Compound, Symmetry, System, Functional, Remark, Result
amorphous In-Ga oxide (In:Ga = 1:2), -, "Ga atom (bonded to 5 O at 1.89 to 2.10 Å), defect-free, quenched sample 8", DFT-r2SCAN, such values missed their lab check; a learned potential made the glass, ⁷¹Ga C_Q 21.9 MHz; quadrupolar asymmetry parameter η_Q 0.83
Si-N bond breaking in silicon nitride (modeled by the cluster Si(OH)3-NHSi(OH)3) by an aqueous etchant of HF plus HCl, -, "3 further explicit waters, etchant at 1 mol/L, its parts already together, associative path", LC-ωPBE-D3(BJ)/SMD//B3LYP-D4, this method missed its lab check; ωB97M-V's Si-N barriers are far below those from measured etch rates, ΔG‡ at 25 °C (maximum rise in G from the reactants or any prior minimum) 18.7 kJ mol⁻¹; lg(k/s⁻¹) per bond from Eyring theory at 25 °C and c(preassociated etchant) = 1 mol/L 9.5
α-Al2O3, -, "zirconium-silicon pair (Zr_Al–Si_Al), charge +1, spin 1/2, about C1 symmetry, nucleus: Zr with 6 O at 1.99 to 2.19 Å, part of the defect and with the most spin", DFT-HSE06, "hardly checked against measurements for such a metal; this charge is never the stable one; much of the isotropic part may be the PAW potential's error; the isotropic part is numerically unsure by about 3 MHz; the orbital term is left out, and may be large; the isotropic part lacks core polarization", ⁹¹Zr Fermi contact term A_iso 135 MHz
reaction CH3OH* → CH3* + OH* on Ru(10-15) precovered with 2.4 Me-amd per nm², -, "1.69 nm² cell, Me-amd: N,N'-dimethylacetamidinate", RPBE//rev-vdW-DF2, -, "reverse barrier height, E_b,rev, from products at infinite separation on the surface 1.86 eV; transition-state energy referenced to the vapour-phase reactant 1.60 eV"
α-quartz SiO2(10-10) with 7.6 vicinal silanols per nm², -, "etch step (*O)3SiF + HF(g) + HF(g) → (*O)2SiF2 + *OH + HF(g) (HF breaking the Si-O back bond, with a second HF as the proton's relay), 1.31 nm² cell", r2SCAN+rVV10, the reference surface relaxed to a lower form, ΔZPE‡ (relative to the adsorbed state) -0.08 eV; ΔZPE (separated reactants → TS) 0.09 eV; ΔZPE for co-adsorption of both molecules prior to reaction 0.17 eV; zero-point contribution to ΔE_rxn from separated reactants to separated products 0.10 eV
pristine Cu(100), -, "Cl atom (bonded to B, and to 2 Cu of the surface) of intact adsorbed BCl3, coverage 0.99 per nm²", r2SCAN+rVV10, -, bond distance R(Cl–B) 1.92 Å; adsorbate–substrate bond distance d(Cl–Cu) 2.49 Å; height z (z = 0 at the top heavy atom of the adsorbate-free surface) 2.2 Å
single In adatom at a densely packed step edge of Au(100), -, -, transition-state theory on RPBE with r2SCAN+rVV10's prefactor, the same calculation in r2SCAN+rVV10 missed its lab check on barriers, Γ_hop per path for step descent at 25 °C 5.1e+06 s⁻¹; Γ_hop per path for step descent at 100 °C 7.1e+07 s⁻¹; Γ_hop per path for step descent at 250 °C 1.4e+09 s⁻¹; Γ_hop per path for step descent at 400 °C 7.6e+09 s⁻¹
aqueous-phase scission of the Si-O linkage by HF in the Si(CH3)(OH)2-OSiH3 cluster representing a low-κ SiCOH dielectric, -, "no further explicit waters, etchant at 1 mol/L, associative path", LC-ωPBE-D3(BJ)/SMD//B3LYP-D4, this method missed its lab check; the change with temperature is unreliable, "log₁₀(k_TST/s⁻¹) per bond (80 °C, [etchant] = 1 M) -2.8"
the reaction NH3* → NH2* + H* on Ir(211) precovered with 1.6 (Cp) per nm², -, 1.82 nm² cell, r2SCAN+rVV10//rev-vdW-DF2, the same calculation in rev-vdW-DF2 missed its lab check on clean surfaces' barriers, "intrinsic activation energy of the surface step, from the adsorbed reactant 1.06 eV; reverse barrier height, E_b,rev, from products at infinite separation on the surface 1.83 eV"
clean TiC(100) surface with an adsorbed Pt_3 cluster, -, unreacted with the surface, DFT-PBEsol, the same calculation in r2SCAN+rVV10 missed its lab check, energy difference between heaped or upright and flat-lying structures (former minus latter) 1.10 eV
amorphous In-Ga-Zn oxide (In:Ga:Zn = 1:1:4), -, "O atom (bonded to 1 In, 1 Ga and 1 Zn; 2.55 Å from the defect) at interstitial H (charge -1; as H on metal; nearest metals Zn at 1.8 Å, Ga at 1.8 Å, Zn at 2.2 Å, Zn at 2.5 Å and Zn at 2.7 Å)", HSE06 on r2SCAN geometries, such values missed their lab check; a learned potential made the glass; usually not the lowest form at this charge, oxygen-17 quadrupolar coupling C_Q 5.23 MHz
O interstitial near the amorphous HfO2/amorphous In3GaZn2O8 interface, -, "1.0 Å into the amorphous HfO2 from interface 1, bonded to 2 Hf + 1 O + 1 Zn at charge +2, bonded to 1 Hf + 1 In + 1 Zn at charge -2", DFT-r2SCAN, one site in one model; the same calculation in HSE06 missed its lab check, defect level (0/-2) above E_V of a-In3GaZn2O8 0.63 eV
gaseous OsO3F, -, name: fluorotrioxoosmium, binary-encounter-Bethe (BEB) theory on G0W0 levels//ωB97X-D3(BJ), not checked against measurements, Maxwellian-averaged ionization rate coefficient at an electron temperature of 2 eV 8.3e-17 m³/s; Maxwellian-averaged ionization rate coefficient at an electron temperature of 3 eV 9.1e-16 m³/s; Maxwellian-averaged ionization rate coefficient at an electron temperature of 5 eV 7.8e-15 m³/s; Maxwellian-averaged ionization rate coefficient at an electron temperature of 10 eV 5.1e-14 m³/s
bilayer of HfSSe (S-Hf-Se from the bottom) on HfS2 in AbC BaC stacking, -, "sites lettered from the bottom, anions in capitals, strained to a common lattice", DFT (LDA), not checked against measurements, valence band edge referenced to the upper vacuum level -5.752 eV; conduction band minimum relative to the top vacuum level -5.487 eV
bare anatase TiO2(001), -, "etch step *TiF2 + HF(g) → *TiF2-F + H (on 1 F) (HF splitting its H-F bond; once the site has reacted with 2 HF), 1.28 nm² cell", RPBE//r2SCAN+rVV10, "not checked against measurements; the surface is metastable, as it has a lower form", "adsorption energy E_ads prior to reaction, with negative values for exothermic adsorption -0.27 eV"
a-Al2O3/a-InGaZnO4 stack, -, Ga atom (bonded to 3 O at 1.79 to 1.83 Å and 1 F at 1.93 Å; bonded to the added F; 0.6 Å into the amorphous InGaZnO4 from the interface) at an O vacancy with added 2 F (charge 0; 2.4 Å into the amorphous Al2O3 from the interface) in a stack, DFT-HSE06, one small model of the interface, ground-state intrinsic atomic orbital (IAO) charge on the gallium atom 1.16 e
scission of the Si-N bond of Si(NH2)2(OH)-NHSiH3 (a Si3N4 model cluster) by OH⁻ in aqueous solution, -, "6 further explicit waters, etchant at 1 mol/L, associative path", ωB97M-V/SMD//B3LYP-D4, this method missed its lab check, "free energy of the H-transfer transition state TS4 relative to the isolated reactants at 25 °C 29.8 kJ mol⁻¹; ΔG for forming the fourth intermediate, an adduct, from the isolated reactants at 25 °C 20.6 kJ mol⁻¹; G(TS5) − G(separated reactants) for Si–N scission and H transfer at 25 °C 21.3 kJ mol⁻¹; relative Gibbs energy of the post-reaction complex (25 °C, separated reactants as zero) -32.0 kJ mol⁻¹"
hexagonal GaN, -, "vacancy-calcium pair (V_Ga–Ca_Ga), net spin 1 μB at charge -1 and 2 μB at charge -2, in a metastable form at charge -2", DFT-r2SCAN, one charge is never the lowest (negative U); the pair isn't bound at some charges; one charge would lose its carrier to a band; such values missed their lab check, "Franck–Condon relaxation energy in charge state -1 after a vertical transition from charge state -2 0.90 eV; electron–phonon coupling strength (Huang–Rhys factor) in charge state -1, from the geometry of charge state -2 32; effective vibrational energy ħΩ of the charge -1 state along the -1/-2 configuration coordinate 25 meV; effective vibrational energy ħΩ of the charge -2 state along the -1/-2 configuration coordinate 27 meV; luminescence band width at 0 K for capture of a hole by the defect with charge -2 0.41 eV"
N ingress at the Si-terminated (011) face of IrSi, -, "axes b < a < c, the most weakly bound atom of an adsorbed layer of 5.1 N atoms/nm² (4 per cell), with the others left on the surface, from its most stable site up to 2.15 Å deep to that 2.15 to 4.3 Å deep", RPBE + harmonic transition-state theory on rescaled rev-vdW-DF2 geometries and vibrations, "not checked against measurements; the layer reconstructs the surface, and other reconstructions may be lower; a whole plane shifted sideways, so it may depend on the slab's size; metastable, as a structure with another adatom moved lies lower", lg(k/s⁻¹) at 200 °C -3.5; lg(k/s⁻¹) at 300 °C -0.6; lg(k/s⁻¹) at 400 °C 1.5
monoclinic HfO2, P21/c, "W on Hf's site next to a vacancy of Hf, charge -3, spin 1/2, about C1 symmetry, nucleus: Hf with 7 O at 2.06 to 2.25 Å, 3.48 Å from the atom with the most spin", PBEsol on HSE06 geometries, hardly checked against measurements for such a metal; the isotropic part lacks core polarization, ¹⁷⁷Hf isotropic hyperfine parameter a_iso 13.0 MHz; dipolar ¹⁷⁷Hf hyperfine coupling constant T (A∥ = a_iso + 2T) -0.25 MHz
wet-etch step in which HF and H3O⁺ in water jointly break the Ga-N bond of the GaN cluster model GaF2(H2O)-NHGa(OH)2(H2O), -, "3 further explicit waters, etchant at 1 mol/L, its parts already together, a path on which the metal first binds the new group", PBE0-D3(BJ)/SMD//B3LYP-D4, "this method missed its lab check; the change with temperature is unreliable; the metal has fewer neighbors than in many solids, so may react far more easily than its film; the metal may hold too few waters; ωB97M-V's barriers on metals are below measured ones; forms with a further bridge, which can be much lower, were left out", lg(k/s⁻¹) per bond from Eyring theory at 80 °C and c(preassociated etchant) = 1 mol/L 3.0
zinc-blende GaAs, F-43m, "Na on Ga's site, net spin 0 μB at charge 0 and 1 μB at charge -1", HISS, the spin is unsure; may be a broken-symmetry spin state; from an extrapolated curve; such values missed their lab check, "Franck–Condon relaxation energy in charge state 0 after a vertical transition from charge state -1 0.29 eV; electron–phonon coupling strength (Huang–Rhys factor) in charge state 0, from the geometry of charge state -1 25"
gas-phase ligand-exchange reaction MoH(O)2F + SiH4 → MoH2(O)2 + SiH3F, -, -, transition-state theory with Eckart tunneling on CCSD(T)//ωB97X-D3(BJ), "not checked against measurements; its basis overbinds saddles with such heavy atoms, so the barrier is probably too low", base-10 logarithm of the limiting high-pressure rate constant k_∞ in cm³ molecule⁻¹ s⁻¹ at 100 °C -22.0; base-10 logarithm of the limiting high-pressure rate constant k_∞ in cm³ molecule⁻¹ s⁻¹ at 200 °C -20.1; base-10 logarithm of the limiting high-pressure rate constant k_∞ in cm³ molecule⁻¹ s⁻¹ at 300 °C -18.9; base-10 logarithm of the limiting high-pressure rate constant k_∞ in cm³ molecule⁻¹ s⁻¹ at 400 °C -18.0
"Ge-N cleavage by F⁻(aq) in GeF3-NHGe(OH)3 (oxidized Ge nitride surface, cluster model)", -, "3 further explicit waters, etchant at 1 mol/L, associative path", B3LYP-D4/C-PCM, this method missed its lab check, "Gibbs free energy rise ΔG (25 °C, between the two barrier-defining points of ωB97M-V) 50.3 kJ mol⁻¹"